Simulation summary

Within MS0, sodium scandium tungsten oxide (NaScW2O8) (P-3m1, No. 164) (remark: doubtful) is found to have an orientationally averaged effective hole mass (harmonic average) of 3.566 m0.

C8H9NOS (P-1, No. 2) (under 1.5 GPa pressure) was studied in r2SCAN+rVV10, where its orientationally averaged effective hole mass (harmonic average) equals 2.397 m0.

Within rVV10, C7H5P (Pc, No. 7) (+1% axial strain in the [010] direction) (remark: doubtful) is found to have an orientationally averaged effective hole mass (harmonic average) of 2.400 m0.

Within DFT-PBEsol, potassium cadmium titanium oxide (K2CdTiO4) (I-4, No. 82) (sheared by +2.25% between the [001] and [110] axes) (remark: doubtful) is found to have an orientationally averaged effective hole mass (harmonic average) of 5.522 m0.

Within r2SCAN+D3(BJ), nitronium nitrate (N2O5) (under 1 GPa pressure) (remark: doubtful) is found to have an orientationally averaged effective hole mass (harmonic average) of 3.025 m0.

wurtzite BeO (-3.6% axial strain in the [1-100] direction) was studied in r2SCAN+rVV10, where its orientationally averaged effective hole mass (harmonic average) equals 1.078 m0, its energy difference ΔE with respect to the unstrained lattice equals 12.22 meV per atom and its σ (uniaxial, tension positive) equals -15.45 GPa.

Within r2SCAN+D3(BJ), C3H5N9 (P-1, No. 2) (under 3 GPa pressure) (remark: doubtful) is found to have an orientationally averaged effective hole mass (harmonic average) of 4.436 m0.

Zn2Si2PSb2As (P1, No. 1) (P1 chemical order, 50% hetero-pairs) was studied in DFT-r2SCAN, where its orientationally averaged effective hole mass (harmonic average) equals 0.177 m0 and its E − E(C2 ordering) equals -2.760 meV per atom.

BaCaAl2O5 (Cm) was studied in DFT-PBEsol (remark: doubtful), where its orientationally averaged effective hole mass (harmonic average) equals 1.677 m0.

Within DFT (LDA), RbMgSb (P4/nmm) is found to have an orientationally averaged effective hole mass (harmonic average) of 0.463 m0.

intermetallic LiLuNiPb (F-43m, No. 216) was studied in LAK, where its orientationally averaged effective hole mass (harmonic average) equals 0.198 m0.

AgInSe2 (P42/m) (-1% uniaxial strain along [100]) was studied in LAK, where its orientationally averaged effective hole mass (harmonic average) equals 1.072 m0.

Within DFT-PBEsol, scandium iridium oxide (Sc3IrO6) (R-3, No. 148) ((0001) in-plane biaxial strain of +1%, no out-of-plane cell relaxation) is found to have an orientationally averaged effective hole mass (harmonic average) of 2.458 m0, an energy difference ΔE with respect to the unstrained lattice of 2.742 meV per atom and a mean in-plane normal stress in the tension-positive convention of 4.035 GPa.

TlH2N (P21/m) (+1.5% biaxial strain in the (001) plane, other dimensions held) was studied in vdW-DF2 (remark: doubtful: a control may not isolate what it is meant to, or may not be quite as described), where its orientationally averaged effective hole mass (harmonic average) equals 0.858 m0.

In experiments on SnSe (orthorhombic, Pnma), the hole mass is 0.15 m_e (density-of-states). tin selenide (SnSe) (P21/m, No. 11) was studied in vdW-DF-C09, where its orientationally averaged effective hole mass (harmonic average) equals 0.186 m0.

Within DFT (LDA), C14H14N4O4 (P-1) (at 2 GPa) (remark: doubtful) is found to have an orientationally averaged effective hole mass (harmonic average) of 7.361 m0.